Computed values

When the strontium actinium silver selenide SrAcAgSe3 (P2_1/m) is calculated with r2SCAN+rVV10, the electric field gradient (EFG) Vzz at silver nuclei is 2.92 ×10²¹ V/m², the EFG asymmetry parameter η at the Ag site is 0.11, the electric field gradient (EFG) Vzz at strontium nuclei is -1.87 ×10²¹ V/m², the EFG asymmetry parameter η at the Sr site is 0.08, the magnitude of the Sr quadrupole coupling constant is 13.8 MHz and the highest nuclear quadrupole resonance frequency of strontium is 2.30 MHz.
We ran r2SCAN on Ti3MoAu intermetallic (Cmcm) and found that its density of states at the Fermi energy including spin-orbit interaction is 0.65 per eV per atom.
We ran r2SCAN on the lead rhenium oxide Pb2ReO5 (P2/c) and found that its minimum Re–O interatomic distance is 1.80 Å and its minimum Pb–O interatomic distance is 2.25 Å.
When V4SnC2S (P-6m2) is calculated with r2SCAN, the n(V 3d) per atom summed over filled states is 3.9, the EF-referenced center of mass of the occupied V 3d partial DOS is -2.86 eV, the n(Sn 5s) per atom summed over filled states is 1.4, the EF-referenced center of mass of the occupied Sn 5s partial DOS is -7.86 eV, the n(Sn 5p) per atom summed over filled states is 2.8 and the EF-referenced center of mass of the occupied Sn 5p partial DOS is -3.93 eV.
When ZrZnGa (P-6m2) is calculated with r2SCAN, the average QTAIM charge of Zr is 1.34 e, the average QTAIM charge of Zn is -0.57 e and the average QTAIM charge of Ga is -0.76 e.
When CaSnSiO5 (C2/c) is calculated with r2SCAN, the n(Sn 5s) per atom summed over filled states is 0.6, the tin 5s band centre (filled states only, valence band top at zero) is -6.73 eV, the n(Sn 5p) per atom summed over filled states is 0.9, the tin 5p band centre (filled states only, valence band top at zero) is -4.11 eV, the n(Si 3p) per atom summed over filled states is 0.9 and the silicon 3p band centre (filled states only, valence band top at zero) is -3.89 eV.
We ran r2SCAN on ScRhPtGa (I-4m2) and found that its formation enthalpy is -1.0 eV per atom.
When the ytterbium palladium silicide YbPd2Si (Pnma) is calculated with r2SCAN, the mean interband ε″ (800–2500 nm) is 34.